Computed values

Task: estimate the r²SCAN result for ordered Cd0.5Mg0.25Zn0.25Se0.375Te0.625 in Pm.
Answer: crystallographic density D_x 5.109 g/cm³, mean nearest-neighbor separation 2.634 angstrom, a-axis lattice constant 7.657 angstrom, b-axis lattice constant 4.421 angstrom, c-axis length 14.66 angstrom and conventional unit-cell parameter β 99.99 degrees

Task: estimate the PBEsol result for Li2Ga2SO3 in Pc.
Answer: crystallographic density D_x 3.850 g/cm³, mean nearest-neighbor separation 1.942 angstrom, a-axis lattice constant 5.382 angstrom, b-axis lattice constant 5.508 angstrom, c-axis length 8.563 angstrom and conventional unit-cell parameter β 127.5 degrees

Q: What does PBE give for cuprite-type argentous oxide?
A: The crystallographic density D_x is 6.914 g/cm³, the mean nearest-neighbor separation is 2.083 angstrom, the a-axis lattice constant is 4.810 angstrom and the mean interatomic distance between silver and its 2 nearest neighbouring atoms is 2.083 angstrom.
When it is measured, the density is 7.2 g/cm³ (cubic, 298 K) and a = 4.73 Å (cuprite type).

Q: What does PBE give for ordered Cd0.75Zn0.25Se0.75S0.25 in Pm?
A: The crystallographic density D_x is 5.143 g/cm³, the mean nearest-neighbor separation is 2.531 angstrom, the a-axis lattice constant is 6.017 angstrom, the b-axis lattice constant is 4.241 angstrom, the c-axis length is 8.498 angstrom and the conventional unit-cell parameter β is 90.12 degrees.

Q: What does PBE give for ordered Ta1.5Nb1.5P2N in C2?
A: The crystallographic density D_x is 9.382 g/cm³, the mean nearest-neighbor separation is 2.410 angstrom, the a-axis lattice constant is 4.543 angstrom, the b-axis lattice constant is 11.18 angstrom, the c-axis length is 7.153 angstrom and the conventional unit-cell parameter β is 108.5 degrees.

Q: What does PBEsol give for Ga2LuAlO6 in R3?
A: The crystallographic density D_x is 7.083 g/cm³, the mean nearest-neighbor separation is 1.941 angstrom, the a-axis lattice constant is 5.091 angstrom, the c-axis length is 13.70 angstrom and the mean interatomic distance between aluminum and its 6 nearest neighbouring atoms is 1.935 angstrom.

Task: estimate the PBE+D3(BJ) result for As2SSeCl2 in P21/m.
Answer: crystallographic density D_x 4.008 g/cm³, mean nearest-neighbor separation 2.481 angstrom, a-axis lattice constant 7.738 angstrom, b-axis lattice constant 3.658 angstrom, c-axis length 9.714 angstrom and conventional unit-cell parameter β 90.90 degrees

Q: What does PBEsol give for ordered Hf0.5Zr0.5GeO4 in Cm?
A: The crystallographic density D_x is 5.839 g/cm³, the mean nearest-neighbor separation is 1.842 angstrom, the a-axis lattice constant is 12.03 angstrom, the b-axis lattice constant is 3.863 angstrom, the c-axis length is 7.148 angstrom and the conventional unit-cell parameter β is 111.6 degrees.